Simulation summary

[DFT-LDA] Ti in Fm-3m: density of states within about 0.2 eV of the Fermi energy = 1.663 states/eV per atom, Fermi-surface average of vF = 3.585 10⁵ m/s
[revTPSS] purple plague (AuAl2): density of states within about 0.2 eV of the Fermi energy = 0.295 states/eV per atom, Fermi-surface average of vF = 11.20 10⁵ m/s
[GGA-PBEsol] rocksalt scandium monosulfide in Fm-3m, uniaxial [001] strain of +2.4%, laterally clamped: density of states within about 0.2 eV of the Fermi energy = 0.525 states/eV per atom, Fermi-surface average of vF = 7.214 10⁵ m/s, free-carrier plasma energy averaged over all directions = 6.685 eV, Drude ħω_p (ab-plane component) = 6.762 eV, intraband plasma frequency ωp (E ∥ c) = 6.527 eV, orientationally averaged ρλ figure of merit = 8.535 10⁻¹⁶ Ω m²
[r2SCAN meta-GGA] NbZr2TiN4 in P-6m2, keeping the HfZr2NbN4 lattice: density of states within about 0.2 eV of the Fermi energy = 0.429 states/eV per atom
[GGA-PBE] cubic lanthanum dihydride, under an applied pressure of 5 GPa: density of states within about 0.2 eV of the Fermi energy = 0.301 states/eV per atom, Fermi-surface average of vF = 5.305 10⁵ m/s
[GGA-PBE] titanium nitride, under an applied pressure of 1.5 GPa: density of states within about 0.2 eV of the Fermi energy = 0.424 states/eV per atom, Fermi-surface average of vF = 7.024 10⁵ m/s
[r2SCAN meta-GGA] WGe in P-6m2: density of states within about 0.2 eV of the Fermi energy = 0.279 states/eV per atom, Fermi-surface average of vF = 5.118 10⁵ m/s, free-carrier plasma energy averaged over all directions = 3.586 eV, Drude ħω_p (ab-plane component) = 2.900 eV, intraband plasma frequency ωp (E ∥ c) = 4.666 eV, orientationally averaged ρλ figure of merit = 22.32 10⁻¹⁶ Ω m²
[revPBE] H-phase AlTi2N: density of states within about 0.2 eV of the Fermi energy = 0.465 states/eV per atom